In$_{x}$Al$_{1-x}$Sb (x = 0.1875)/In$_{x}$Al$_{1-x}$Sb (x = 0.5) heterojunction, strained to Al$_{0.6875}$Ga$_{0.3125}$Sb (001) by HSE06 with spin–orbit coupling => CBO (In$_{0.5}$Al$_{0.5}$Sb − In$_{0.1875}$Al$_{0.8125}$Sb) -0.087 eV, VBO (In$_{0.1875}$Al$_{0.8125}$Sb − In$_{0.5}$Al$_{0.5}$Sb) -0.200 eV, calculated band gap E$_{g}$ of In$_{0.1875}$Al$_{0.8125}$Sb 1.368 eV, calculated band gap E$_{g}$ of In$_{0.5}$Al$_{0.5}$Sb 1.082 eV
Td-WTe$_{2}$–bismuth oxybromide monolayer interface by r2SCAN+rVV10 => unrelaxed work of adhesion 0.218 J/m², interlayer distance 3.439 Å, contact work function 4.441 eV, vacuum level with the sheet relative to that without it 0.201 eV
germanium/Zn$_{x}$Cd$_{1-x}$Se (x = 0.9375) heterojunction, strained to Ge (110) by HSE06 with spin–orbit coupling (remark: this method failed a lab check: barrier for electrons) => CBO (Zn$_{0.9375}$Cd$_{0.0625}$Se − Ge) 0.015 eV
gallium nitride channel with an a-CaTiO$_{3}$ dielectric by r2SCAN with hybrid band edges (remark: a learned potential made the glass; this method failed a lab check: barrier for electrons) => ΔE$_{c}$ (CaTiO$_{3}$ minus GaN) 1.374 eV
bismuth(0001)/C40-type vanadium disilicide (0001) by r2SCAN+rVV10 => work of separation W$_{sep}$ 0.81 J/m², work of adhesion (capped at twice the metal surface energy) 0.62 J/m², Young's contact angle 0 °, interfacial distance 2.64 Å
F-43m GaP(110) on C2/m AlNbO4(20-1) by r2SCAN+rVV10 => work of separation W$_{sep}$ 0.37 J/m², minimum distance across the interface d$_{min}$ 2.07 Å, interfacial dipole shift 0.76 eV
trititanium aluminide (0001) [P6$_{3}$/mmc] deposited on lanthanum hexaboride (111) [Pm$\bar{3}$m] by r2SCAN+rVV10 => work of separation W$_{sep}$ 3.73 J/m², minimum distance across the interface d$_{min}$ 2.34 Å, work function of Ti$_{3}$Al minus that of LaB$_{6}$ 0.39 eV
TiGa$_{3}$ on top of SiGe(110) by DFT-r2SCAN => interfacial energy per unit area (γ$_{int}$) 1.05 J/m²
1L-molybdenum ditelluride/1L-phosphorene by r2SCAN+rVV10 with HSE06 band edges (remark: this method failed a lab check: barrier for holes) => VBO (phosphorene − MoTe$_{2}$) -0.234 eV
ruthenium(0001)/β-NaFeO2-type magnesium silicon nitride (100) by r2SCAN+rVV10 => interfacial distance 1.93 Å
Zn0.9375Mg0.0625Te/Zn0.0625Cd0.9375Se on ZnSe0.1875Te0.8125(001) by HSE06 with spin–orbit coupling => CBO (Zn$_{0.0625}$Cd$_{0.9375}$Se − Zn$_{0.9375}$Mg$_{0.0625}$Te) -1.401 eV, VBO (Zn$_{0.9375}$Mg$_{0.0625}$Te − Zn$_{0.0625}$Cd$_{0.9375}$Se) 0.788 eV, calculated band gap E$_{g}$ of Zn$_{0.9375}$Mg$_{0.0625}$Te 2.006 eV, calculated band gap E$_{g}$ of Zn$_{0.0625}$Cd$_{0.9375}$Se 1.393 eV
FeNi$_{3}$(111) [Pm$\bar{3}$m] deposited on indium fluoride (0001) [R$\bar{3}$c] by r2SCAN+rVV10 (remark: this method failed a lab check: work of separation) => work of separation W$_{sep}$ 0.86 J/m²
germanium telluride (100) [Fm$\bar{3}$m]/6H silicon carbide (10$\bar{1}$0) by r2SCAN+rVV10 with HSE06 band edges => VBO (GeTe − SiC) 2.01 eV, CBO (GeTe − SiC) -0.62 eV
Cd$_{0.1875}$Mg$_{0.8125}$S$_{0.6875}$Se$_{0.3125}$/gallium arsenide heterojunction, strained to GaAs (110) by HSE06 with spin–orbit coupling => VBO (Cd$_{0.1875}$Mg$_{0.8125}$S$_{0.6875}$Se$_{0.3125}$ − GaAs) -1.941 eV, calculated band gap E$_{g}$ of Cd$_{0.1875}$Mg$_{0.8125}$S$_{0.6875}$Se$_{0.3125}$ 3.441 eV, calculated band gap E$_{g}$ of GaAs 1.304 eV
aluminum(111)/CrB-type niobium monoboride (010) by r2SCAN+rVV10 (remark: this method failed its lab check) => work of separation W$_{sep}$ 3.61 J/m², work of adhesion (capped at twice the metal surface energy) 2.06 J/m², Young's contact angle 0 °
In0.0625Al0.9375As/Al0.125Ga0.875As0.8125P0.1875 on GaP0.625Sb0.375(001) by HSE06 with spin–orbit coupling => CBO (Al$_{0.125}$Ga$_{0.875}$As$_{0.8125}$P$_{0.1875}$ − In$_{0.0625}$Al$_{0.9375}$As) -0.045 eV, VBO (In$_{0.0625}$Al$_{0.9375}$As − Al$_{0.125}$Ga$_{0.875}$As$_{0.8125}$P$_{0.1875}$) -0.426 eV, calculated band gap E$_{g}$ of In$_{0.0625}$Al$_{0.9375}$As 1.974 eV, calculated band gap E$_{g}$ of Al$_{0.125}$Ga$_{0.875}$As$_{0.8125}$P$_{0.1875}$ 1.502 eV
I4/mcm Co2B(101) on Cmc21 MoP2(010) by r2SCAN+rVV10 => work of separation W$_{sep}$ 2.97 J/m², minimum distance across the interface d$_{min}$ 2.04 Å, work function of Co$_{2}$B minus that of MoP$_{2}$ -0.41 eV
F-43m CuBr(100) on I-42d ZnSnP2(100), fit 2 by DFT-HSE06 (remark: not checked against measurements) => VBO (CuBr − ZnSnP$_{2}$) 0.54 eV, CBO (CuBr − ZnSnP$_{2}$) 1.00 eV
Fd-3m MgCu2(100) on Fm-3m LuS(100) by r2SCAN+rVV10 => work of separation W$_{sep}$ 1.68 J/m², minimum distance across the interface d$_{min}$ 2.46 Å, work function of MgCu$_{2}$ minus that of LuS 1.91 eV
P63/mmc Nb2GaC(10-10) on C2/m SrBi2O4(100) by r2SCAN+rVV10 (remark: this method failed a lab check: work of separation) => work of separation W$_{sep}$ 0.81 J/m²
zirconium disilicide (021) [Cmcm] deposited on calcium cyanamide (01$\bar{1}$2) [R$\bar{3}$m] by r2SCAN+rVV10 => minimum distance across the interface d$_{min}$ 1.90 Å, interfacial dipole shift 1.70 eV
copper indium sulfide (110) [I$\bar{4}$2d] contacted by Co$_{2}$FeAl(110) [Fm$\bar{3}$m] by r2SCAN+rVV10 with HSE06 band edges (remark: this method failed a lab check: a barrier's change between two metals on one substrate) => Schottky barrier to the conduction band -0.03 eV, Schottky barrier to the valence band 1.22 eV
Si→Ge substitution at the CoSi$_{2}$(001)/Si(001) interface (7-fold coordination model), 2D concentration of 1.69×10¹⁴ atoms per cm² by DFT-HSE06 (remark: an idealized interface; the same calculation in r2SCAN failed its lab check) => electron barrier change due to interface doping, Φ$_{Bn}$(doped) − Φ$_{Bn}$(clean) 0.00 eV
yttrium scandate (100) [Pnma] deposited on aluminum phosphide (110) [F$\bar{4}$3m] by r2SCAN+rVV10 => work of separation W$_{sep}$ 1.99 J/m², minimum distance across the interface d$_{min}$ 1.79 Å, interfacial dipole shift -1.28 eV